DFT results

- C6 Ti3 V1 Zr2 (P4/mmm, No. 123), Hf_Zr center, 1 in every 8 substituted: r²SCAN energy of substitution -0.33 eV
- Cr3 O8 Zn2 (C2/m, No. 12), (100) surface, 9.5 Å thick film: PBEsol total magnetic moment per atom 0.46 μB/atom
- Cd2 Mg1 Te8 Zn5 (Cm, No. 8): PET-OMat-S (machine-learned potential) polycrystalline transverse sound velocity 1.846 km s⁻¹, Debye temperature derived from elastic moduli 193.9 K
- Cu1 Ir2 O6 (P4_2/mnm, No. 136), (100) surface, 4.5 Å thick film: r²SCAN E_surf 1.69 J/m²
- In1 Se1 (Pmmn, No. 59), Sn_In center (6-fold site), 1 in every 12 substituted: MGGAC N(E) within ~0.4 eV of EF 0.146 states/eV per atom
- Pb4SnS4Se (Cm), (010) surface, 4.2 Å film: HSE03 valence band maximum below the vacuum level 5.04 eV
- Ca1 La2 Se4 (P2/m, No. 10): HSE06 computed largest eigenvalue gap in the neighborhood of the Fermi level 2.035 eV, computed E_LUMO − E_HOMO 2.035 eV
- A15 Nb3Ir, Mg_Ir center, 1 in every 8 substituted: PBEsol N(E) within ~0.4 eV of EF 0.802 states/eV per atom
- Al5 Ir1 Ni2 Rh2 (R3m, No. 160): MACE-MPA-0 (machine-learned potential) elastic stiffness coefficient c44 55.81 GPa, νH 0.335
- Al4 C6 Hf2 Zr1 (R-3m, No. 166), neutral V_Zr center, supercell size: 52 atoms: PBEsol N(E) within ~0.4 eV of EF 0.269 states/eV per atom
- Fe2P2O7 (C2/m), neutral O vacancy (site 3 of 3), 33-atom cell, from the pure elements: mBEEF (remark: doubtful: it includes the strain energy of another functional's geometry) defect formation energy 3.74 eV
- hexagonal LiO (P6_3/mmc, No. 194), Mg_Li center (site 2 of 2), 1 in every 16 substituted: PBEsol energy of substitution 0.14 eV